| Crystal | Symmetry | Theory | Pd 4d orbital occupancy per atom | Pd 4d-band center vs. VBM (occupied states) [eV] | In 5s orbital occupancy per atom | In 5s-band center vs. VBM (occupied states) [eV] | In 5p orbital occupancy per atom | In 5p-band center vs. VBM (occupied states) [eV] |
|---|---|---|---|---|---|---|---|---|
| Na3PdIn3O8 | R-3m, No. 166 | r2SCAN | 7.9 | -3.21 | 0.6 | -4.50 | 0.7 | -3.01 |